First-principles data

formula  case  functional  remark  b(¹⁹⁵Pt) (A_∥ = a_iso + 2b) [MHz]
diamond (C)  substitutional platinum impurity, charge -1, spin 3/2, about Td symmetry, nucleus: Pt with 4 C at 1.88 Å, part of the defect and with the most spin  DFT-HSE06  transition-metal guests' couplings missed their lab check; the orbital term is left out, and may be large  0.00